{"formula": "orthorhombic Ti6Fe5Al", "sg": "Immm", "xc": "GGA-PBEsol", "N(E) within ~0.4 eV of EF [states/eV per atom]": 0.855}
{"formula": "Mn5Ga2Si", "sg": "I4/mmm", "xc": "HSE", "N(E) within ~0.4 eV of EF [states/eV per atom]": 0.411, "largest atomic spin magnetic moment [Bohr magnetons]": 4.405}
{"formula": "monoclinic LuLiSSe", "sg": "C2/m", "xc": "AM05", "remark": "doubtful", "hole eff. mass (directional harmonic avg.) [m_0]": 0.450}
{"formula": "Mg5Ag6In", "sg": "Immm", "xc": "HISS", "volume per atom [Å³ per atom]": 18.6}
{"formula": "rhombohedral AlB4NP4", "sg": "R3m", "case": "at a pressure of 5 GPa", "xc": "HSE", "calculated bandgap energy [eV]": 0.00}
{"formula": "tetragonal FePt3", "sg": "I4/mmm", "case": "+1.5% (001) biaxial strain", "xc": "GGA-PBEsol", "unit-cell parameter a [Å]": 3.914, "unit-cell parameter c [Å]": 7.561, "crystal density [g/cm^3]": 18.38, "average distance from each atom to its closest neighbor [Å]": 2.721, "smallest first-neighbour distance of platinum [Å]": 2.721, "distance from Pt to its farthest first-shell neighbor [Å]": 2.768, "measured": "unstrained FePt3 (isoferroplatinum, Pm-3m): density = 18.42 g/cm³ (calculated from X-ray cell)"}
{"formula": "tetragonal In2GaBP4", "sg": "I-42m", "xc": "r²SCAN", "polycrystalline shear modulus in the Voigt-Reuss-Hill approximation [GPa]": 52.02, "Hill Young's modulus EH [GPa]": 130.4, "elastic modulus C11 [GPa]": 132.4, "elastic modulus C12 [GPa]": 61.29, "elastic modulus C13 [GPa]": 64.45}
{"formula": "Fe3Ni", "sg": "R-3m", "xc": "WC", "N(E) within ~0.2 eV of EF [states/eV per atom]": 0.925, "Fermi velocity averaged over the Fermi surface [10⁵ m/s]": 3.116, "DOS spin polarization near EF [%]": -45.95, "largest atomic spin magnetic moment [Bohr magnetons]": 2.568}
{"formula": "Ge8SiC7", "sg": "P3m1", "case": "at 0.5 GPa", "xc": "r²SCAN+rVV10", "volume per atom [Å³ per atom]": 13.5}
{"formula": "trigonal CuSbF6", "sg": "P3m1", "xc": "GGA-PBEsol", "volume per atom [Å³ per atom]": 17.0}
{"formula": "tetragonal Bi2Sb4O8BrCl", "sg": "I4/mmm", "xc": "r²SCAN", "crystal density [g/cm^3]": 7.144, "average distance from each atom to its closest neighbor [Å]": 2.353, "unit-cell parameter a [Å]": 5.421, "unit-cell parameter c [Å]": 18.17, "average Bi-site bond length (8 nearest neighbors) [Å]": 2.450}
{"formula": "monoclinic Na5AgAs2S8", "sg": "Pm", "xc": "M06-2X", "calculated smallest direct gap [eV]": 5.299}
{"formula": "HfTa2SiC4", "sg": "P3m1", "xc": "PET-OMAD-S (machine-learned potential)", "lowest zone-center optical phonon frequency (negative if imaginary) [cm-1]": 51.98}
{"formula": "monoclinic FePd8Cu2", "sg": "C2/m", "case": "-2% (001) biaxial strain", "xc": "EAM (force field)", "volume per atom [Å³ per atom]": 13.8}
{"formula": "cubic MnCo", "sg": "Pm-3m", "case": "under uniaxial strain of +3% in the [001] direction", "xc": "GGA-PBEsol", "net magnetic moment μ [Bohr magnetons per atom]": 2.00}
{"formula": "tetragonal MgLa2NiIn", "sg": "P4/mmm", "case": "+1.5% shear deformation between [110] and [001]", "xc": "HSE", "N(E) within ~0.2 eV of EF [states/eV per atom]": 0.618, "strain energy [meV per atom]": 0.491, "tangential stress [GPa]": 0.369}